Computed values

ωB97X-D3(BJ) run on the gas-phase reaction HfCl4 + Si(OH)3(Si(OH)3) → Hf(Si(OH)3)Cl3 + SiCl(OH)3, second reactant: a molecular model of an oxygen vacancy, which is an Si-Si bond; surface modeled: silica finished: length of the first reactant's hafnium–chlorine bond undergoing reaction = 2.31 angstrom, Mayer bond order of the reacting Hf-Cl bond in the first reactant = 1.17, Hirshfeld charge of Hf in the first reactant = 0.66 e, second-reactant Si-Si bond length for the bond that reacts = 2.32 angstrom, second-reactant Si–Si Mayer bond order for the bond that reacts = 0.88, Hirshfeld partial charge on Si at the reaction site of the second reactant = 0.42 e
ωB97X-D3(BJ) run on the gas-phase protolysis HfCl3F + HCl → HfCl4 + HF finished: new Hf–Cl bond length in the first product = 2.31 angstrom, MBO of the newly formed Hf–Cl bond in product 1 = 1.17, Hirshfeld partial charge on the Hf atom of the first product = 0.66 e, d(H–F) of the new bond in the second product = 0.93 angstrom, H–F Mayer bond order in the second product (new bond) = 0.97
ωB97X-D3(BJ) run on transition state of the gas-phase reaction HfCp2Cl2 + Si(NH2)4 → Hf(NH2)Cp2Cl + SiCl(NH2)3, singlet path; second reactant: a molecular model of an amino group; surface modeled: silicon nitride finished: distance between the Hf and Cl atoms of the bond being broken = 3.71 angstrom, Mayer bond order (MBO) of the Hf–Cl bond being broken = 0.12, distance between the Si and N atoms of the bond being broken = 2.41 angstrom, Mayer bond order (MBO) of the Si–N bond being broken = 0.29, interatomic distance R(Hf-N) of the incipient bond = 2.15 angstrom, BO_Mayer(Hf–N) of the forming bond = 0.87
ωB97X-D3(BJ) run on the reactant complex of the gas-phase protolysis HfCl4 + CH3C(O)OH → Hf(CH3C(O)O)Cl3 + HCl, singlet finished: r_Hf–Cl (bond cleaved in the reaction) = 2.41 angstrom, Mayer bond order (MBO) of the Hf–Cl bond cleaved during the reaction = 0.89, r_H–O (bond cleaved in the reaction) = 0.99 angstrom, Mayer bond order (MBO) of the H–O bond cleaved during the reaction = 0.88, hafnium–oxygen distance for the bond that the reaction forms = 2.23 angstrom, MBO(Hf–O) for the bond formed during the reaction = 0.38
ωB97X-D3(BJ) run on the gas-phase protolysis Hf(OH)3Cl + H2O → Hf(OH)4 + HCl finished: length of the first reactant's hafnium–chlorine bond undergoing reaction = 2.37 angstrom, Mayer bond order of the reacting Hf-Cl bond in the first reactant = 0.99, Hirshfeld charge of Hf in the first reactant = 0.83 e, bond distance d(H–O) (reactant 2, reacting bond) = 0.96 angstrom, Mayer bond order (MBO) of the reactive H–O bond in the second reactant = 1.00
ωB97X-D3(BJ) run on the gas-phase protolysis HfCl4 + PH3 → Hf(PH2)Cl3 + HCl finished: length of the first reactant's hafnium–chlorine bond undergoing reaction = 2.31 angstrom, Mayer bond order of the reacting Hf-Cl bond in the first reactant = 1.17, Hirshfeld charge of Hf in the first reactant = 0.66 e, bond distance d(H–P) (reactant 2, reacting bond) = 1.42 angstrom, Mayer bond order (MBO) of the reactive H–P bond in the second reactant = 0.98
ωB97X-D3(BJ) run on activated complex through which HfH2Cl2 and SiH4 exchange ligands in the gas phase to form HfH3Cl and SiH3Cl, singlet pathway finished: distance between the Hf and Cl atoms of the bond being broken = 2.57 angstrom, Mayer bond order (MBO) of the Hf–Cl bond being broken = 0.50, distance between the Si and H atoms of the bond being broken = 1.67 angstrom, Mayer bond order (MBO) of the Si–H bond being broken = 0.49, interatomic distance R(Hf-H) of the incipient bond = 1.95 angstrom, BO_Mayer(Hf–H) of the forming bond = 0.43